DFT results

Sr8N4S (space group F-43m, no. 216), evaluated at temperature T = 300 K by r²SCAN+rVV10 => phonon frequency at 50% of cumulative κ_lat (grain size 100 nm) 43 cm-1, phonon frequency at 90% of cumulative κ_lat (grain size 100 nm) 138 cm-1
ErVO4 (erbium orthovanadate) (space group I41/a, no. 88), evaluated at temperature T = 600 K by DFT (r2SCAN) => phonon frequency at 50% of cumulative κ_lat (grain size 100 nm) 80 cm-1, phonon frequency at 90% of cumulative κ_lat (grain size 100 nm) 360 cm-1
CuGeAsS (space group R3m, no. 160), evaluated at temperature T = 300 K by DFT (r2SCAN) => phonon frequency at 50% of cumulative κ_lat (grain size 100 nm) 71 cm-1, phonon frequency at 90% of cumulative κ_lat (grain size 100 nm) 117 cm-1
Ba4AgSb3O12 (space group Im-3m), at 300 K by DFT (r2SCAN) => phonon frequency at 50% of cumulative κ_lat (grain size 100 nm) 90 cm-1, phonon frequency at 90% of cumulative κ_lat (grain size 100 nm) 305 cm-1
La3AgSnS7 (lanthanum silver tin sulfide) (space group P63, no. 173), evaluated at temperature T = 300 K by DFT (r2SCAN) => phonon frequency at 50% of cumulative κ_lat (grain size 100 nm) 41 cm-1, phonon frequency at 90% of cumulative κ_lat (grain size 100 nm) 92 cm-1
GaAlTe2 (gallium aluminum telluride) (space group P-6m2, no. 187), evaluated at temperature T = 600 K by r²SCAN+rVV10 => phonon frequency at 50% of cumulative κ_lat (grain size 100 nm) 56 cm-1, phonon frequency at 90% of cumulative κ_lat (grain size 100 nm) 87 cm-1
InGa2CrS6 (space group C2/c), at 300 K by DFT (r2SCAN) => phonon frequency at 50% of cumulative κ_lat (grain size 100 nm) 46 cm-1, phonon frequency at 90% of cumulative κ_lat (grain size 100 nm) 174 cm-1
MnRh2Se4 (manganese rhodium selenide) (space group Fd-3m, no. 227), evaluated at temperature T = 300 K by DFT (r2SCAN) => phonon frequency at 50% of cumulative κ_lat (grain size 100 nm) 66 cm-1, phonon frequency at 90% of cumulative κ_lat (grain size 100 nm) 156 cm-1
CrCsP2O7 (space group P21/c, no. 14), evaluated at temperature T = 600 K by r²SCAN+U => phonon frequency at 50% of cumulative κ_lat (grain size 100 nm) 89 cm-1, phonon frequency at 90% of cumulative κ_lat (grain size 100 nm) 485 cm-1
AlBaSiH (space group P3m1, no. 156), evaluated at temperature T = 600 K by DFT (r2SCAN) => phonon frequency at 50% of cumulative κ_lat (grain size 100 nm) 71 cm-1, phonon frequency at 90% of cumulative κ_lat (grain size 100 nm) 279 cm-1
CrCuTeO6 (space group P42nm, no. 102), evaluated at temperature T = 600 K by DFT (r2SCAN) => phonon frequency at 50% of cumulative κ_lat (grain size 100 nm) 106 cm-1, phonon frequency at 90% of cumulative κ_lat (grain size 100 nm) 233 cm-1
Hf3O3N2 (space group Cm), at 300 K by DFT (r2SCAN) => phonon frequency at 50% of cumulative κ_lat (grain size 100 nm) 82 cm-1, phonon frequency at 90% of cumulative κ_lat (grain size 100 nm) 199 cm-1
YMg2Cr3S8 (space group R-3m), at 600 K by DFT (r2SCAN) => phonon frequency at 50% of cumulative κ_lat (grain size 100 nm) 71 cm-1, phonon frequency at 90% of cumulative κ_lat (grain size 100 nm) 208 cm-1
L21 TiFe2Si, evaluated at temperature T = 300 K by DFT (r2SCAN) => phonon frequency at 50% of cumulative κ_lat (grain size 100 nm) 222 cm-1, phonon frequency at 90% of cumulative κ_lat (grain size 100 nm) 315 cm-1
MgCr2S4 (magnesium thiochromite) (space group Fd-3m, no. 227), evaluated at temperature T = 600 K by DFT (r2SCAN) => phonon frequency at 50% of cumulative κ_lat (grain size 100 nm) 86 cm-1, phonon frequency at 90% of cumulative κ_lat (grain size 100 nm) 224 cm-1
CuSe2Br (space group P21/c, no. 14), evaluated at temperature T = 300 K by r²SCAN+rVV10 => phonon frequency at 50% of cumulative κ_lat (grain size 100 nm) 31 cm-1, phonon frequency at 90% of cumulative κ_lat (grain size 100 nm) 71 cm-1
ZnMn2O6 (zinc manganese oxide) (space group P-31m, no. 162), evaluated at temperature T = 600 K by r²SCAN+U => phonon frequency at 50% of cumulative κ_lat (grain size 100 nm) 100 cm-1, phonon frequency at 90% of cumulative κ_lat (grain size 100 nm) 326 cm-1
NiInCr4Se8 (nickel indium chromium selenide) (space group F-43m, no. 216), evaluated at temperature T = 600 K by DFT (r2SCAN) => phonon frequency at 50% of cumulative κ_lat (grain size 100 nm) 54 cm-1, phonon frequency at 90% of cumulative κ_lat (grain size 100 nm) 127 cm-1
Sr4OBr6 (space group P63mc), at 600 K by r²SCAN+rVV10 => phonon frequency at 50% of cumulative κ_lat (grain size 100 nm) 29 cm-1, phonon frequency at 90% of cumulative κ_lat (grain size 100 nm) 109 cm-1
MgTaNbO6 (space group P21212), at 600 K by DFT (r2SCAN) => phonon frequency at 50% of cumulative κ_lat (grain size 100 nm) 69 cm-1, phonon frequency at 90% of cumulative κ_lat (grain size 100 nm) 277 cm-1
NaNd2RuO6 (sodium neodymium ruthenium oxide) (space group P21/c, no. 14), evaluated at temperature T = 300 K by DFT (r2SCAN) => phonon frequency at 50% of cumulative κ_lat (grain size 100 nm) 61 cm-1, phonon frequency at 90% of cumulative κ_lat (grain size 100 nm) 221 cm-1
SmSI-type hafnium nitride chloride, evaluated at temperature T = 300 K by r²SCAN+rVV10 => phonon frequency at 50% of cumulative κ_lat (grain size 100 nm) 102 cm-1, phonon frequency at 90% of cumulative κ_lat (grain size 100 nm) 195 cm-1
K4Hf5O12 (potassium hafnium oxide) (space group P-3m1, no. 164), evaluated at temperature T = 300 K by DFT (r2SCAN) => phonon frequency at 50% of cumulative κ_lat (grain size 100 nm) 72 cm-1, phonon frequency at 90% of cumulative κ_lat (grain size 100 nm) 259 cm-1
Ca3As2P (space group P-62m), at 600 K by r²SCAN+rVV10 => phonon frequency at 50% of cumulative κ_lat (grain size 100 nm) 69 cm-1, phonon frequency at 90% of cumulative κ_lat (grain size 100 nm) 178 cm-1